Computed values

a-SiO₂ with 4.1 surface OH sites per nm², band of the O-H stretch of hydrogen-bonded OH bonded to Si (one mode per cell) at the reacting site after the step O-H* + O-HfCl3* → (O)2HfCl2* + HCl (earlier: HfCl4 binds at O-H and loses Cl as HCl), lateral cell size 1.5 nm² by r2SCAN+rVV10 (remark: such values missed their lab check in r2SCAN+rVV10; one small patch, and a learned potential made the glass; the product may have lower forms; rough for a hydrogen-bonded group) -> anharmonic wavenumber (Morse estimate) 3337 cm-1
reaction Ti(CH3CH(CH3)O)4* → Ti(CH3CH(CH3)O)3* + CH3CH(CH3)O* on Al-terminated γ-TiAl(110) by rev-vdW-DF2 -> Ti-O distance in the transition state (breaking bond) 3.05 Å, magnitude of the transition state's imaginary frequency (rigid slab) 153 cm-1, net Bader charge on the adsorbate in the transition state -2.13 e, zero-point correction to the forward barrier -0.04 eV
isolated neutral As–Rb atom pair, most stable electronic state found, E = 0 for the dissociated atoms by scalar-relativistic Hartree-Fock (remark: not checked against measurements) -> interaction energy (2.2 Å apart) 3.525 eV, interaction energy (2.4 Å apart) 1.749 eV, interaction energy (2.6 Å apart) 0.767 eV, interaction energy (2.8 Å apart) 0.271 eV
amorphous InGaZnO4 of low density (5.53 g/cm³), Ga atom (neighbours O at 1.79, 1.83, 1.89 and 1.95 Å; nearest metal Zn at 2.82 Å; 3.06 Å from the defect) at an O vacancy (charge +2; the missing O was bonded to 1 In and 2 Ga; nearest metals In at 2.3 Å, Ga at 2.5 Å, Zn at 2.9 Å, Ga at 3.1 Å and Ga at 3.5 Å) by r2SCAN (remark: not checked against measurements; a learned potential made the glass; without the cell's charged background, about 0.2 eV higher per unit of positive charge; with the core hole its sign may differ) -> initial-state Ga 1s binding-energy shift (relative to its element's mean in the defect-free film) 0.48 eV, initial-state Ga 1s binding-energy shift (relative to the same atom without the defect) 0.62 eV
the reaction BCl3* → BCl2* + Cl* on Mo(321) precovered with 23.4 B per nm², 1.11 nm² cell by r2SCAN+rVV10//rev-vdW-DF2 (remark: the same calculation in rev-vdW-DF2 missed its lab check on clean surfaces' barriers; the layer has a lower arrangement that the search missed; the saddle has no imaginary mode on a rigid slab; the surface itself rearranges; counts from the reactant's rearranged layer) -> energy of the transition state relative to the gas-phase reactant -0.99 eV
reaction [FeF(H₂O)₅]²⁺ ⇌ [FeF(OH)(H₂O)₄]⁺ + H⁺ in aqueous solution by ωB97M-V/SMD//B3LYP-D4 with 12 explicit outer waters (remark: this method missed its lab check; the method's mean absolute error on like measurements is 1.6 log units) -> pKa at 25 °C 0.5, standard Gibbs energy of reaction at 25 °C 3.1 kJ/mol
RuCl₄(a) + AlH₂(a) → AlH₂Cl(a) + RuCl₃(a) on a Ru(0001) surface by r2SCAN+rVV10//rev-vdW-DF2 (remark: this method puts whole depositions too far uphill) -> reaction energy (each species adsorbed separately) -0.32 eV
gaseous LaCl3⁺, doublet, cation of: lanthanum trichloride by ωB97X-D3(BJ) -> zero-point energy 0.080 eV
(001) face of bare monoclinic HfO₂, ordered monolayer of the phosphonic acid C10H6F17O3P (R-PO(OH)2 → RPO3H* + H*, R = 1H,1H,2H,2H-perfluorodecyl, H* on a surface anion), molecules packed at 3.79 per nm², 1 to a cell by r2SCAN+rVV10 on rev-vdW-DF2 geometries (remark: not checked against measurements; includes a rearrangement of the surface) -> reaction energy per molecule (from the uncoated surface and the gas, negative if favourable) -4.70 eV
freestanding corundum-type Al₂O₃ (α phase, R-3c) nanosheet with (01-12) faces and a thickness of 8 cation layers, clean slab, indexed to a 4.8 × 4.8 × 13.0 Å bulk cell by one-shot HSE06 on r2SCAN+rVV10 orbitals and geometries (remark: not checked against measurements; the k-mesh can miss a band edge) -> ionisation energy (mean of both faces) 7.48 eV, electron affinity (mean of both faces) 1.62 eV, calculated band gap (counting any surface states) 5.8 eV
Mg-doped polar orthorhombic Hf₀.₅Zr₀.₅O₂ (Pca2₁) with Mg on 3.12% of cation sites and charge-compensating vacancies on 1.56% of O sites, zero pressure, single Zr₁₆Hf₁₅MgO₆₃ SQS realization, uniform (no nucleation or domain walls) switching via Pbcm with through-plane O displacement past the cations by PBEsol (remark: the same calculation in r2SCAN+rVV10 missed its lab check; real films switch at far lower fields) -> intrinsic coercive field from the path's steepest slope (forward) 16.0 MV/cm, intrinsic coercive field from the path's steepest slope (backward) 16.0 MV/cm
isolated neutral He–In atom pair, most stable electronic state found, E = 0 for the dissociated atoms by scalar-relativistic r2SCAN (remark: not checked against measurements) -> interaction energy (0.7 Å apart) 83.57 eV, interaction energy (0.8 Å apart) 53.86 eV, interaction energy (0.9 Å apart) 34.97 eV, interaction energy (1 Å apart) 22.81 eV, interaction energy (1.1 Å apart) 15.00 eV, interaction energy (1.2 Å apart) 9.985 eV
M-phase (P21/c) Hf₀.₅Zr₀.₅O₂ (001) film with 8 layers of metal ions and vacuum on both sides, Hf planes alternating with Zr planes, no capping or adsorbates by r2SCAN+rVV10 (remark: this method missed its lab check) -> change from the bulk in the spacing between cation layers 1 and 2 (counted from the face with the higher vacuum level) 1.6 %, change from the bulk in the spacing between cation layers 2 and 3 (counted from the face with the higher vacuum level) 1.1 %, change from the bulk in the spacing between cation layers 3 and 4 (counted from the face with the higher vacuum level) 0.7 %, change from the bulk in the spacing between cation layers 4 and 5 (counted from the face with the higher vacuum level) 0.6 %, change from the bulk in the spacing between cation layers 5 and 6 (counted from the face with the higher vacuum level) 0.7 %, change from the bulk in the spacing between cation layers 6 and 7 (counted from the face with the higher vacuum level) 1.2 %
an α-In2Se3-type monolayer of In2Se3, at +2% biaxial strain, in a form that is polar, but stacked as AbBaC, on the polar form's lattice by PBEsol (remark: not checked against measurements) -> energy relative to the polar form 6.12 meV per 5-atom cell
HfO₂ with the monoclinic P21/c structure, Er acceptors on 6.25% of the cation sublattice, O-site vacancies (1.56%) providing charge compensation, σ = 0, single SQS configuration, Hf₃₀Er₂O₆₃ by r2SCAN+rVV10 -> mean static permittivity (at fixed strain) 16.9, lowest principal static permittivity (at fixed strain) 14.3, middle principal static permittivity (at fixed strain) 17.5, highest principal static permittivity (at fixed strain) 19.0
Si (Fd-3m), ordered alloy with As on 1 of 8 Si sites, neutral Si7As cell of symmetry P-43m by r2SCAN -> mean lattice constant a (of the host's cell) 5.456 Å, volume change per As atom (from the pure host) 1.4 Å³
W vacancy on Si/W-terminated W5Si3-type W5Si3(101), unreconstructed surface by RPBE (remark: the same calculation in r2SCAN missed its lab check on pure metals' adatoms; a lower path may exist; uses lower magnetic states in which it wasn't relaxed; another, rearranged cut of this plane is lower; this ideal face wouldn't be stable in equilibrium; the path runs obliquely to this direction) -> migration barrier (along [-1-11]) 3.13 eV, activation energy of diffusion, formation plus migration (along [-1-11], stoichiometric crystal at 300 °C) 3.62 eV, migration barrier (across [-1-11]) 3.13 eV, activation energy of diffusion, formation plus migration (across [-1-11], stoichiometric crystal at 300 °C) 3.62 eV
TiO₂ (rutile), (111) film strained 50% of the way to the lattice of SnO2, space group Cc, the ideal rutile cell's axes a ≤ b, single domain at 0 K and fixed strain by r2SCAN+rVV10 with PBEsol's Born charges and ε∞ (remark: this method missed its lab check; the cell is polar, so this may be a frozen ferroelectric's response; undoped rutile TiO2 comes out much too soft) -> lowest principal static permittivity 121, middle principal static permittivity 187, highest principal static permittivity 375
amorphous InZnO_x (In/Zn = 1/2), O atom (of a hydroxyl; neighbours Zn at 2.04 Å (which has 4 O), In at 2.17 Å (6 O), In at 2.24 Å (5 O); H at 0.979 Å; 0.98 Å from the defect) at interstitial H (charge +1; as a hydroxyl; nearest metals Zn at 2.5 Å, In at 2.5 Å, In at 2.7 Å, In at 2.7 Å and In at 2.8 Å) by HSE06 ΔSCF on r2SCAN geometries (remark: a learned potential made the glass; without the cell's charged background, about 0.2 eV higher per unit of positive charge) -> core-level O 1s binding-energy shift (relative to its element's mean in the defect-free film) 1.85 eV
reaction VOCl⁺(g) → VO⁺(g) + Cl(g) by ωB97M-V//ωB97X-D3(BJ) (remark: not checked against measurements) -> dissociation energy at 0 K 2.82 eV
β-Si₃N₄(0001) surface with 6.0 NH₂ groups and 6.0 NH groups per nm², etch step (*N)2(*NH)Si(CH3) + HF(g) + H2O(g) → (*N)2(*NH)SiF + CH4(g) + H2O(g) (HF replacing CH3, with H2O as the proton's relay), periodic slab with a lateral area of 1.50 nm² by r2SCAN+rVV10 -> highest occupied level of the slab (before the step, relative to vacuum) -4.31 eV, lowest unoccupied level of the slab (before the step, relative to vacuum) -0.57 eV, highest occupied level of the slab (after the step, with any gaseous product gone, relative to vacuum) -4.51 eV, lowest unoccupied level of the slab (after the step, with any gaseous product gone, relative to vacuum) -0.61 eV
Ti substituting for one Rh atom at a depth of 4.0 Å in Rh(110) by rev-vdW-DF2 -> height of Ti above the clean surface's top atoms -3.90 Å, displacement of Ti from the lattice site 0.05 Å, distance from Ti to the nearest Rh 2.66 Å, Bader charge of Ti 1.40 e, largest displacement of a host atom 0.06 Å
reaction Cu(hfac)(vtms)* + O* → Cu(CF3C(O)CC(CF3)O)(vtms)* + OH* on Cu(111), hfac: hexafluoroacetylacetonate, vtms: vinyltrimethylsilane, SiC5H12 by rev-vdW-DF2 (remark: this method puts whole depositions too far uphill) -> reaction energy (each species adsorbed separately) -0.10 eV
wurtzite AlN co-doped with Mg (25% of cation sites) and Sn (25% of cation sites), σ = 0, single SQS configuration, Al₂₄Mg₁₂Sn₁₂N₄₈ by LDA (remark: the same calculation in r2SCAN+rVV10 missed its lab check) -> electromechanical coupling kt² 9.3 %
amorphous mixed oxide of indium, gallium and zinc in the atomic proportions 2:2:1, O atom (bonded to 2 In and 2 Zn; 3.88 Å from the defect) at interstitial H (charge -1; as H on metal; nearest metals In at 1.8 Å, In at 1.9 Å, Ga at 2.7 Å, Ga at 3.2 Å and In at 3.4 Å) by r2SCAN (remark: such values missed their lab check; a learned potential made the glass; usually not the lowest form at this charge) -> quadrupole coupling C_Q of ¹⁷O 1.58 MHz, field-gradient asymmetry η 0.40
SiO₂ on (111)-oriented Si, Si dangling bond (backed by three Si, a centre of the Pb family) (charge -1; 0.3 Å into the Si from the interface; nearest its centre are Si at 0.0 Å, Si at 2.4 Å and Si at 2.4 Å) in a stack by PBEsol on HSE06 geometries (remark: atoms' shifts narrowly missed their lab check; one small model of the interface) -> initial-state Si 2p binding-energy shift caused by the defect (one atom 0.0 Å from the defect's centre) -1.07 eV, initial-state Si 2p binding-energy shift caused by the defect (mean over 3 atoms 2.4 Å from the defect's centre) -0.50 eV, initial-state Si 2p binding-energy shift caused by the defect (one atom 3.7 Å from the defect's centre) -0.39 eV, initial-state O 1s binding-energy shift caused by the defect (one atom 3.7 Å from the defect's centre) -0.37 eV, initial-state Si 2p binding-energy shift caused by the defect (mean over 3 atoms 3.8 Å from the defect's centre) -0.39 eV, initial-state Si 2p binding-energy shift caused by the defect (mean over 2 atoms 3.9 Å from the defect's centre) -0.38 eV
alpha-tellurium dioxide (P4₁2₁2), Cuᵢ by r2SCAN with HSE06 band edges (remark: a lower state may be missing) -> zero phonon line (electron capture at charge +2) 2.64 eV, relaxation energy (electron capture at charge +2) 0.89 eV, mean phonon energy (electron capture at charge +2) 50 meV, classical barrier to nonradiative capture (electron capture at charge +2) 0.86 eV, emission width at 300 K (electron capture at charge +2) 0.58 eV
gaseous BMe2(NHtBu), name: (tert-butylamino)dimethylborane by binary-encounter-Bethe (BEB) theory on Hartree-Fock orbitals with an ωB97M-V threshold (remark: not checked against measurements) -> electron-impact ionization rate coefficient (Maxwellian electrons, kT = 2 eV) 3.2e-16 m³/s, electron-impact ionization rate coefficient (Maxwellian electrons, kT = 3 eV) 2.9e-15 m³/s, electron-impact ionization rate coefficient (Maxwellian electrons, kT = 5 eV) 2.2e-14 m³/s, electron-impact ionization rate coefficient (Maxwellian electrons, kT = 10 eV) 1.3e-13 m³/s
porous carbon-doped oxide (SiCOH) with a methyl-to-silicon ratio of 2:3 (Si₂₇C₁₈O₄₅H₅₄ supercell), reaction Si-CH3 + HCl → Si-Cl + CH4 of one molecule with one Si-CH3 bond, attack on Si bonded to 3 O and 1 C, cleaving one typical 1.83 Å bond to C that carries 3 H and 1 Si, at 110°, 110° and 112° to that bond by PBE0-D3(BJ) on r2SCAN+rVV10 geometries (remark: barely checked against measurements; the glass is a bond-switching model; probably about 0.2 eV too low, to judge by coupled cluster on molecules) -> transition-state energy (relative to the free gas and the empty glass) 1.75 eV, activation barrier (from the molecule's lowest state beside the bond) 2.11 eV
NiSi(010) surface step SiClF₃(ad) → SiClF₂(ad) + F(ad) (Ni/Si-terminated, cell edges b < a < c) by RPBE//rev-vdW-DF2 -> energy of the transition state relative to the gas-phase reactant 1.19 eV
pre-reaction complex of the gas-phase protolysis NbI₅ + N₂H₄ → Nb(NH₂NH)I₄ + HI, in the singlet electronic state by r2SCAN-D4//ωB97X-D3(BJ) (remark: not checked against measurements) -> enthalpy at 298 K relative to the separated reactants -97.5 kJ/mol
gaseous ZnMe(SH), name: methyl(sulfanyl)zinc by CCSD(T)//ωB97X-D3(BJ) (remark: not checked against measurements) -> vertical ionization energy 9.52 eV, adiabatic ionization energy 9.37 eV, adiabatic electron affinity 0.01 eV, anion vertical detachment energy 0.92 eV